Computed values

[r²SCAN] SnGePb (P3m1): ΔHf = 0.21 eV atom⁻¹
[optB88-vdW] Ba-In-Ag-Zn compound BaIn2AgZn (I4mm): ΔHf = -0.35 eV atom⁻¹
[WC] GaBP2 (Cm) (remark: doubtful: it includes the strain energy of another functional's geometry): ΔHf = -0.21 eV atom⁻¹
[HSE06] Ti3N (titanium nitride) (P6_322): ΔHf = -1.08 eV atom⁻¹
[HSE06] trimolybdenum phosphide (Pm-3n): ΔHf = -0.18 eV atom⁻¹
[rVV10] W3MoS4O4 (Pm): ΔHf = -1.43 eV atom⁻¹
[r²SCAN+D3(BJ)] Zn3GaAlS6 (zinc gallium aluminum sulfide) (R3m): ΔHf = -0.99 eV atom⁻¹
[WC] SnPbSeTe (C2): ΔHf = -0.42 eV atom⁻¹
[r²SCAN+D3(BJ)-ATM+SOC] RbCdIrBr4Cl2 (C2): ΔHf = -1.20 eV atom⁻¹
[HSE06] Nb-Ir-Ag-Pt compound NbIrAgPt (Pmmm): ΔHf = -0.18 eV atom⁻¹
[LDA] Cs2Na2TiTe4 (C222) (remark: doubtful: it includes the strain energy of another functional's geometry): ΔHf = -0.90 eV atom⁻¹
[PET-OMAD-S (machine-learned potential)] LaCdSi (lanthanum cadmium silicide) (I4_1md): ΔHf = -0.46 eV atom⁻¹
[r²SCAN] RbTlS (rubidium thallium sulfide) (P3m1): ΔHf = -0.85 eV atom⁻¹
[MS1] BaRaPd2O6 (barium radium palladium oxide) (P3m1): ΔHf = -1.65 eV atom⁻¹
[OFR2] MgZn2S3 (magnesium zinc sulfide) (P31m): ΔHf = -1.10 eV atom⁻¹
[PET-OMat-S (machine-learned potential)] Sn2CN4 (Aea2): ΔHf = 0.23 eV atom⁻¹
[SCAN] Cu2MgSiS4 (I-42m) (remark: doubtful: it includes the strain energy of another functional's geometry): ΔHf = -0.87 eV atom⁻¹
[RPA@PBEsol] Ta-Au-Al compound TaAuAl (P6_3/mmc) (remark: doubtful: it includes the strain energy of another functional's geometry): ΔHf = -0.22 eV atom⁻¹
[mBEEF] La-Au-Al compound LaAu2Al (R-3m): ΔHf = -0.90 eV atom⁻¹
[HSE06] Ti-Hf-Ni-Au compound TiHfNiAu (P4mm) (remark: doubtful: it includes the strain energy of another functional's geometry): ΔHf = -0.37 eV atom⁻¹
[PBEsol] RbNa2As (Fm-3m): ΔHf = -0.32 eV atom⁻¹
[PBEsol] AgHfVO5 (silver hafnium vanadium oxide) (C2/c): ΔHf = -2.35 eV atom⁻¹
[PBEsol] La3ZrO (lanthanum zirconium oxide) (Pm-3m): ΔHf = -1.09 eV atom⁻¹
[HSE06] Pb4CdS5 (lead cadmium sulfide) (R-3m): ΔHf = -0.57 eV atom⁻¹
[LDA] Co3NiV2Si6 (Fmm2) (remark: doubtful: it includes the strain energy of another functional's geometry): ΔHf = -0.49 eV atom⁻¹
[SCAN] Sc2PdSi2 (scandium palladium silicide) (P4/mbm): ΔHf = -0.99 eV atom⁻¹
[MACE-MPA-0+D3(BJ) (machine-learned potential)] CdAlSbS (R3m): ΔHf = -0.43 eV atom⁻¹
[r²SCAN] RbNaLiSb (rubidium sodium lithium antimonide) (R3m): ΔHf = -0.59 eV atom⁻¹
[PET-OMAD-S (machine-learned potential)] Ir-In compound Ir5In (P-62m): ΔHf = 0.13 eV atom⁻¹
[PBEsol] W-Mo-Cr compound WMo2Cr (F-43m): ΔHf = 0.05 eV atom⁻¹
[PET-OMat-S (machine-learned potential)] Cd3HgS3Te (Pc): ΔHf = -0.47 eV atom⁻¹
[PBEsol] Zr3Zn2In (P4/mmm): ΔHf = -0.32 eV atom⁻¹